DFT results

Within DFT-r2SCAN, ordered Hf3Sn0.125Si1.875 (space group Imm2, #44) is found to have a G of 101 GPa and a tensile modulus of 247 GPa.
chalcopyrite zinc tin diphosphide was studied in DFT-r2SCAN, where its hydrogenic donor ionization energy E_D equals 8.5 meV, its effective Bohr radius of a hydrogenic donor equals 66.5 angstrom and its ε_static (point-charge screening) equals 12.8.
Within r²SCAN+U, Sc4V2O9 (01-12) (space group P-3c1, #165) (remark: with the H2O split) is found to have an adsorption energy of H2O at a cation site of -1.48 eV and a relative energy of adsorption ΔE_ad(CO) − ΔE_ad(H2O) at a surface metal or metalloid ion of 0.60 eV.
ordered PbTe0.5Se0.5 (space group R-3m, #166) was studied in a search for surface states (r²SCAN+rVV10), where its calculated band gap of the surface at the semilocal level equals 0.80 eV.
Within r²SCAN+rVV10, K4Hf5O12 (10-11) (space group P-3m1, #164) (remark: about 0.7 eV more on a face of like energy) is found to have an EA (semi-local DFT) of 1.46 eV and a semilocal ionisation potential IP = E_vac − E_V of 5.16 eV.
Within DFT-HSE06, Na2ZnO2 (space group P21/c) is found to have a calculated minimum direct band gap of 3.12 eV.
Cu8Al3 (space group C2/m, #12) was studied in r²SCAN+rVV10, where its heat of formation equals -0.20 eV per atom.
Within DFT-r2SCAN, ZrMn6AlSn5 (space group P-6m2, #187) is found to have a surface energy γ of the lowest-energy face in its most stable termination of 0.61 J m⁻² and an electron work function for the energetically most favorable surface orientation and termination of 4.56 eV.